Relaxed structures from a DFT study of the aqueous cleavage of the Ti-N bond of TiF3-NHTi(OH)3 (a cluster model of the oxidised surface of a nitride of Ti) by HF; 3 further explicit waters

They can include metastable forms and fragments. Learned potentials proposed many of the starting structures.

The reactants' complex (4 F, 11 H, 1 N, 6 O and 2 Ti atoms, singlet), relaxed in B3LYP-D4 in a continuum of water:
24
pbc="F F F"
O 1.976 -2.258 1.249
Ti 0.881 -1.172 0.717
O -0.316 -2.169 -0.416
O -0.608 -0.932 2.157
N 1.701 -0.164 -0.964
Ti 0.496 1.327 -1.783
F 0.739 2.773 -2.868
F 0.35 0.2 -3.221
F 1.185 2.343 -0.341
F -2.237 -1.244 -1.428
O 1.512 0.652 1.621
O -1.163 1.136 -1.12
O -1.75 1.328 1.584
H -1.239 -1.662 2.26
H -1.372 -1.706 -0.977
H -1.571 1.363 0.615
H 1.889 -0.874 -1.678
H -0.158 -3.1 -0.631
H 1.201 0.878 2.513
H 1.399 1.452 1.052
H 2.613 0.225 -0.701
H -1.67 0.301 -1.314
H -1.144 -0.082 2.007
H -2.714 1.386 1.668

The products' complex (4 F, 11 H, 1 N, 6 O and 2 Ti atoms, singlet), relaxed in B3LYP-D4 in a continuum of water:
24
pbc="F F F"
O 2.084 -2.734 -0.604
Ti 0.885 -1.412 -0.256
O 0.17 -1.463 -2.285
O 1.525 0.26 -0.486
N 1.44 -1.322 1.842
Ti -1.196 2.058 1.442
F -0.234 1.098 2.656
F -2.774 2.847 1.836
F -0.292 3.593 1.908
F -2.121 0.479 0.992
O -0.547 2.138 -0.293
O -1.526 0.559 -2.374
O -0.816 -1.733 0.245
H 1.866 -3.679 -0.538
H 0.859 -1.36 -2.961
H 0.871 0.998 -0.428
H -1.211 1.16 -1.659
H 1.208 -2.182 2.347
H -0.48 -0.708 -2.427
H 0.932 -0.555 2.298
H -1.53 1.1 -3.178
H -0.167 2.983 -0.59
H -1.383 -0.977 0.535
H 2.439 -1.149 1.979

An intermediate (4 F, 11 H, 1 N, 6 O and 2 Ti atoms, singlet), relaxed in B3LYP-D4 in a continuum of water:
24
pbc="F F F"
O -0.508 0.275 2.042
Ti 0.235 1.428 0.781
O 0.398 3.226 0.99
O 1.946 0.889 0.925
N 0.07 0.712 -1.137
Ti -0.826 -1.241 -1.587
F -1.58 -2.896 -1.809
F -1.292 -0.6 -3.217
F -2.333 -0.568 -0.706
F 0.857 -1.778 -2.063
O -1.933 1.846 0.41
O -0.212 -1.842 0.365
O 2.47 -1.818 0.767
H -1.396 0.458 2.388
H -0.332 3.827 1.209
H 2.242 -0.054 0.884
H 0.998 0.689 -1.569
H 0.769 -1.953 0.474
H -2.136 2.572 -0.201
H -2.345 1.041 0.025
H -0.48 1.38 -1.687
H -0.472 -1.229 1.099
H 3.049 -2.118 0.048
H 2.813 -2.245 1.568

The products' complex (4 F, 11 H, 1 N, 6 O and 2 Ti atoms, singlet), relaxed in B3LYP-D4 in a continuum of water:
24
pbc="F F F"
O 0.877 0.767 1.765
Ti 0.789 -1.018 1.585
O -0.953 0.554 -3.955
O -0.405 -1.775 0.469
N -0.638 -1.174 3.221
Ti -0.67 1.492 -1.858
F 0.054 2.828 -2.901
F 1.005 0.606 -1.869
F -2.359 2.193 -2.061
F -1.438 -0.176 -1.404
O -0.4 2.173 -0.169
O 2.138 -0.958 -0.098
O 2.022 -1.955 2.549
H 0.421 1.333 1.082
H -1.17 1.181 -4.664
H -0.833 -1.236 -0.241
H 1.774 -0.389 -0.825
H -0.263 -0.799 4.097
H -1.636 -0.136 -3.999
H -1.501 -0.661 3.019
H 3.02 -0.606 0.105
H -1.009 2.826 0.215
H 2.08 -2.925 2.535
H -0.905 -2.146 3.402

The reactants' complex (4 F, 11 H, 1 N, 6 O and 2 Ti atoms, singlet), relaxed in B3LYP-D4 in a continuum of water:
24
pbc="F F F"
O 1.205 -2.249 1.893
Ti 0.212 -1.148 1.205
O -1.039 -2.165 0.159
O -1.339 -0.856 2.648
N 1.196 -0.384 -0.477
Ti 0.08 1.239 -1.315
F -0.346 2.762 -2.272
F -0.467 0.077 -2.63
F 0.976 2.271 0.005
F -3.021 -1.146 -0.664
O 0.986 0.665 2.064
O -1.341 0.948 -0.223
O 1.98 1.467 -2.51
H -2.114 -0.351 2.344
H -2.168 -1.656 -0.315
H 1.877 1.984 -3.325
H 1.283 -1.135 -1.169
H -1.04 -3.134 0.178
H 0.625 0.992 2.903
H 1.013 1.43 1.436
H 2.154 -0.103 -0.248
H -2.068 0.325 -0.449
H -1.115 -0.504 3.526
H 2.473 0.671 -2.765
